r2SCAN+rVV10 predicts that an inhibitor layer of 1,3-diisopropylimidazol-2-ylidene (bound by IiPr → IiPr*) on clean Cu(111) surface (cell footprint 1.48 nm²) (remark: this method missed its lab check on layers' densities and losses) has a reaction energy per added molecule (from 0 to 0.7 per nm²) of -2.29 eV, a reaction energy per added molecule (from 0.7 to 1.3 per nm²) of -2.13 eV and a reaction energy per added molecule (from 1.3 to 2 per nm²) of -0.71 eV. r2SCAN+rVV10 gives an inhibitor layer of FC6H4NH2 (bound by FC6H4NH2 → C6H5NF* + ½ H2) on clean Ru(0001) surface (cell footprint 1.57 nm²) (remark: this method missed its lab check on layers' densities and losses) a reaction energy per added molecule (from 0 to 0.6 per nm²) of -2.64 eV, a reaction energy per added molecule (from 0.6 to 1.3 per nm²) of -2.61 eV, a reaction energy per added molecule (from 1.3 to 1.9 per nm²) of -2.47 eV, a reaction energy per added molecule (from 1.9 to 2.5 per nm²) of -0.95 eV and a reaction energy per added molecule (from 2.5 to 3.2 per nm²) of -0.61 eV. r2SCAN+rVV10 predicts that an inhibitor layer of 3-hexyne (bound by hexyne + H* → C6H11*) on native oxide of Co metal (wurtzite CoO(0001) model, 5.7 bridging OH groups per nm²) (cell footprint 1.40 nm²) (remark: this method missed its lab check on layers' densities and losses; this layer may not form) has a reaction energy per added molecule (from 0 to 0.7 per nm²) of -2.09 eV, a reaction energy per added molecule (from 0.7 to 1.4 per nm²) of -2.12 eV, a reaction energy per added molecule (from 1.4 to 2.1 per nm²) of -1.91 eV, a reaction energy per added molecule (from 2.1 to 2.8 per nm²) of -1.71 eV and a reaction energy per added molecule (from 2.8 to 3.6 per nm²) of -1.14 eV. r2SCAN+rVV10 on rev-vdW-DF2 geometries gives an ordered monolayer of the thiol C6H6S (R-SH → RS* + ½ H2, R = phenyl) on bare W(110) surface (remark: not checked against measurements; a small difference, which magnifies errors) a reaction energy per added molecule (on going from 3.54 to 4.04 per nm², negative if favourable) of -2.4 eV and a reaction energy per added molecule (on going from 4.04 to 4.72 per nm², negative if favourable) of -2.8 eV. rev-vdW-DF2//r2SCAN+rVV10 predicts that an inhibitor layer of butanethiol (bound by BuSH + OH* → C4H9S* + H2O) on a-InGaZnO4 with a surface OH coverage of 6.9 per nm² (cell footprint 1.16 nm²) (remark: r2SCAN+rVV10 missed its lab check on layers' densities and losses; one patch of a glass that a learned potential made; the slab has a lower form) has a reaction energy per added molecule (from 0 to 0.9 per nm²) of -0.75 eV, a reaction energy per added molecule (from 0.9 to 1.7 per nm²) of -0.55 eV, a reaction energy per added molecule (from 1.7 to 2.6 per nm²) of -0.56 eV, a reaction energy per added molecule (from 2.6 to 3.4 per nm²) of -0.56 eV, a reaction energy per added molecule (from 3.4 to 4.3 per nm²) of -0.33 eV and a reaction energy per added molecule (from 4.3 to 5.2 per nm²) of -0.12 eV. optB88-vdW//r2SCAN+rVV10 gives an inhibitor layer of butanal (bound by butanal → C4H7O* + ½ H2) on bare Pt(111) (1.67 nm² cell) (remark: r2SCAN+rVV10 missed its lab check on layers' densities and losses) a reaction energy per added molecule (from 0 to 0.6 per nm²) of -1.22 eV, a reaction energy per added molecule (from 0.6 to 1.2 per nm²) of -1.22 eV, a reaction energy per added molecule (from 1.2 to 1.8 per nm²) of -1.26 eV, a reaction energy per added molecule (from 1.8 to 2.4 per nm²) of -1.25 eV, a reaction energy per added molecule (from 2.4 to 3.6 per nm²) of -1.37 eV and a reaction energy per added molecule (from 3.6 to 4.2 per nm²) of -1.38 eV. optB88-vdW//r2SCAN+rVV10 predicts that an inhibitor layer of (dimethylamino)trimethylsilane (bound by SiMe3(NMe2) + H* → SiC3H9* + C2H7N) on Si(100)-(2×1), with one OH and one H on each dimer, and every OH on the same side of the row (1.18 nm² cell) (remark: r2SCAN+rVV10 missed its lab check on layers' densities and losses) has a reaction energy per added molecule (from 0 to 0.8 per nm²) of -1.02 eV, a reaction energy per added molecule (from 0.8 to 1.7 per nm²) of -1.12 eV, a reaction energy per added molecule (from 1.7 to 2.5 per nm²) of -0.83 eV and a reaction energy per added molecule (from 2.5 to 3.4 per nm²) of -0.90 eV. HSE06-D3(BJ)//r2SCAN+rVV10 gives an inhibitor layer of 1,3-dimethylimidazol-2-ylidene (bound by IMe + H* → C5H9N2*) on a-SiO2 with a surface OH coverage of 4.1 per nm² (cell footprint 1.45 nm²) (remark: r2SCAN+rVV10 missed its lab check on layers' densities and losses; one more molecule would fit; one patch of a glass that a learned potential made; the slab has a lower form) a reaction energy per added molecule (from 0 to 0.7 per nm²) of -2.26 eV and a reaction energy per added molecule (from 0.7 to 1.4 per nm²) of -1.51 eV. optB88-vdW on rev-vdW-DF2 geometries gives an ordered monolayer of the carboxylic acid C7H6O2 (R-COOH → RCOO* + H*, R = phenyl, H* on a surface anion) on clean (001) surface of monoclinic WO3 (remark: not checked against measurements; a small difference, which magnifies errors; at one density or more, protons moved, so the layer isn't quite the equation's product) a reaction energy per added molecule (on going from 1.84 to 3.69 per nm², negative if favourable) of -2.0 eV. optB88-vdW//r2SCAN+rVV10 predicts that an inhibitor layer of CF3C2H4SH (bound by CF3C2H4SH → C3H4SF3* + ½ H2) on bare Mo(110) (1.54 nm² cell) (remark: r2SCAN+rVV10 missed its lab check on layers' densities and losses; its electronic state is in doubt) has a reaction energy per added molecule (from 3.9 to 4.6 per nm²) of -2.50 eV, a reaction energy per added molecule (from 4.6 to 5.2 per nm²) of -1.72 eV, a reaction energy per added molecule (from 5.2 to 5.9 per nm²) of -1.45 eV and a reaction energy per added molecule (from 5.9 to 6.5 per nm²) of 1.56 eV. optB88-vdW on rev-vdW-DF2 geometries gives an ordered monolayer of the aminosilane C10H17NSi (O-H* + R-SiMe2(NMe2) → O-SiMe2R* + HNMe2, R = phenyl) on OH-covered (0001) face of α-Al2O3 bearing 15.3 bridging OH groups per square nanometre (remark: not checked against measurements; a small difference, which magnifies errors) a reaction energy per added molecule (on going from 2.04 to 2.56 per nm², negative if favourable) of 0.8 eV. BEEF-vdW on rev-vdW-DF2 geometries predicts that an ordered monolayer of the carboxylic acid C9H18O2 (R-COOH → RCOO* + H*, R = octyl, H* on a surface anion) on bare Cu2O(111) surface (remark: not checked against measurements; a non-stoichiometric surface may be more stable; a small difference, which magnifies errors; at one density or more, not every molecule is bonded to the surface; at one density or more, protons moved, so the layer isn't quite the equation's product; at one density or more, includes a rearrangement of the surface) has a reaction energy per added molecule (on going from 3.23 to 4.84 per nm², negative if favourable) of -0.8 eV.